rev-vdW-DF2//r2SCAN+rVV10 gives tricarbonyl(trimethylenemethane)ruthenium adsorbed on a full inhibitor layer of aniline (bound by aniline → C6H6N* + ½ H2; 3.4 per nm²), less one molecule per cell, on W-terminated WC(0001), bare (0.88 nm² supercell) (remark: not checked against measurements; the layer has a lower form) a molecular adsorption energy (negative if bound) of -1.60 eV.

rev-vdW-DF2//r2SCAN+rVV10 gives the reaction Cu(dmap)2 → C10H23CuN2O2* + H* (by C-H scission; Cu(dmap)2 = bis(1-dimethylamino-2-propoxo)copper) on bare Cu(111) (1.48 nm² cell) (remark: not checked against measurements) a reaction energy (from the separated reactants to the adsorbed products, with the surface annealed) of -1.85 eV.